Simulation summary

RhIn2 (I4/mcm) by r2SCAN (remark: doubtful) => elastic stiffness constant C33 226.1 GPa, elastic stiffness constant C44 42.42 GPa, highest Γ-point phonon frequency of the simulation cell 232.2 1/cm, ν (Hill average) 0.305, polycrystalline longitudinal sound velocity 4.446 km s⁻¹, vt (polycrystal) 2.354 km s⁻¹
Cd4Mg2Se5Te (No. 8) by PBEsol => effective mass of electrons 0.10 m_0
MgBeHg2Te4 (No. 121) by r2SCAN => D_calc 6.258 g cm⁻³, average nearest-neighbor distance ⟨dNN⟩ 2.605 Å, a-axis lattice constant 6.352 Å, unit cell dimension c 12.43 Å, average distance from the Te site to the atoms in its nearest-neighbour shell 2.471 Å
MgLa2GeO6 (No. 148) by HSE06 => V/N 11.7 Å³/atom